DFT results

* LaAsO₃ (P2₁/c): r2SCAN G 40.5 GPa, Young modulus 104 GPa, Poisson's coefficient ν 0.29, density ρ 5.74 g/cm³, K 76.4 GPa, A_U 1.2
* Mg3Zn2Ga9 (Immm): r2SCAN G 7.0 GPa, Young modulus 20.2 GPa, Poisson's coefficient ν 0.45, density ρ 5.55 g/cm³, K 62.5 GPa, A_U 26
* GaBaPO (P3m1): r2SCAN G 31.8 GPa, Young modulus 82.4 GPa, Poisson's coefficient ν 0.29, density ρ 4.84 g/cm³, K 66.2 GPa, A_U 1.0
* tau-AlMn: r2SCAN G 82.7 GPa, Young modulus 193 GPa, Poisson's coefficient ν 0.17, density ρ 4.90 g/cm³, K 94.7 GPa, A_U 1.3; vs lab value: AlMn (τ (L1_0), P4/mmm): density 5.2 g/cm³